Ti3WHfC5 (R3m) by r²SCAN -> lattice parameter a 3.107 Å, lattice parameter c 38.11 Å
SnZr8 (I4/mmm) by r²SCAN -> lattice parameter a 9.732 Å, lattice parameter c 4.356 Å, mass density 6.830 g/cc, mean nearest-neighbor separation 3.152 Å, shortest interatomic distance 3.147 Å
ordered Sn0.25Ge0.3125Si0.4375 (P3m1), Pb_Si (site 5 of 7), 1 in 21 by r²SCAN -> lattice parameter a 4.108 Å, lattice parameter c 27.09 Å, avg. dopant–NN distance (4 neighbors) 2.710 Å, relative change in mean atomic volume 1.513 %
V3Co (Pm-3n), Pt substituting for Co, 1 in 8 by r²SCAN -> lattice parameter a 4.639 Å, avg. dopant–NN distance (12 neighbors) 2.644 Å, relative change in mean atomic volume 1.502 %